DFT results

DFT-r2SCAN run on Au-Ag compound AuAg [P-6m2], cadmium-on-gold substitution (Cd(Au)), 5.56% Cd doping finished: density of states N(E) averaged over approximately E_F ± 0.4 eV = 0.290 states/eV per atom
r²SCAN+D3(BJ) run on Ta-Ir-Al compound TaIr5Al4 [P4/mmm], niobium-on-tantalum substitution (Nb(Ta)), substituted fraction x = 1/4 finished: density of states N(E) averaged over approximately E_F ± 0.4 eV = 0.187 states/eV per atom